the gas-phase oxygen transfer PtCl2(CO) + N2O → PtOCl2(CO) + N2
functional: PW6B95-D3(BJ)//ωB97X-D3(BJ)
remark: the same calculation in ωB97M-V missed its lab check on activation energies; a run didn't converge; strong spin-orbit coupling is left out
relative enthalpy of the triplet transition state for step 2 of 2 at 298 K (separated reactants = 0): 183.8 kJ/mol

diffusion of the Rh self-interstitial in bulk CsCl-type RhAl
functional: r2SCAN
remark: not checked against measurements
migration energy barrier: 0.55 eV

gaseous Ir(cyclo[C(CH2CH2)CHCHCHCH])(chd), chd: 1,3-cyclohexadiene
functional: ωB97X-D3(BJ)
permanent dipole moment: 1.18 D

Mo native oxide, modeled as a-MoO3 with 4.1 OH/nm², inhibitor layer of butanal (bound by butanal → C4H8O*), 1.46 nm² cell
functional: rev-vdW-DF2//r2SCAN+rVV10
remark: r2SCAN+rVV10 missed its lab check on layers' densities and losses; one patch of a glass that a learned potential made; some protons have moved; this layer may not form
reaction energy per added molecule from 4.1 to 4.8 per nm²: -0.46 eV
reaction energy per added molecule from 4.8 to 5.5 per nm²: 0.32 eV

gas-phase electron–SnClBr2 collision process yielding the SnBr2⁺ fragment ion, a neutral Cl atom and 2 free electrons
functional: CCSD(T)//ωB97X-D3(BJ)
remark: not checked against measurements
thermodynamic threshold (T = 0 K): 11.40 eV

a-InGaZnO4 model prepared by cooling at 270 K/ps, Ga atom (neighbours O at 1.81, 1.83 and 1.84 Å; H at 1.62 Å; nearest metal Zn at 3.03 Å; 1.62 Å from the defect) at an O vacancy holding one H (charge +1; as H on metal; the missing O was bonded to 1 In, 1 Ga and 2 Zn; nearest metals Ga at 1.9 Å, Zn at 2.0 Å, In at 2.1 Å, Zn at 2.6 Å and Ga at 3.5 Å)
functional: LAK on r2SCAN geometries
remark: such values missed their lab check; a learned potential made the glass
gallium-71 quadrupolar coupling C_Q: -7.4 MHz
quadrupole asymmetry parameter η: 0.78

amorphous multicomponent oxide with In, Ga and Zn cations in a mole ratio of 1:1:2, defect-free
functional: LAK ΔSCF on r2SCAN geometries
remark: such values missed their lab check; a learned potential made the glass
change in the mean binding-energy difference O 1s less Ga 2p (relative to crystalline β-Ga2O3, mean over 6 quenched samples): -0.22 eV
change in the mean binding-energy difference O 1s less Ga 2p (relative to crystalline β-Ga2O3, lowest of 6 quenched samples): -0.34 eV
change in the mean binding-energy difference O 1s less Ga 2p (relative to crystalline β-Ga2O3, highest of 6 quenched samples): -0.08 eV
1 × standard deviation of the change in the average binding-energy difference, O 1s minus Ga 2p, over 6 melt-quenched models: 0.09 eV
change in the mean binding-energy difference O 1s less In 3d (relative to crystalline In2O3, mean over 6 quenched samples): 0.14 eV
change in the mean binding-energy difference O 1s less In 3d (relative to crystalline In2O3, lowest of 6 quenched samples): 0.06 eV

gaseous CoCl2Br, name: bromodichlorocobalt
functional: r2SCAN-D4//ωB97X-D3(BJ)
remark: not checked against measurements; not a one-electron transition, so may not be a spectrum's first strong band
vertical electron affinity: 3.53 eV
negative-ion vertical detachment energy: 4.10 eV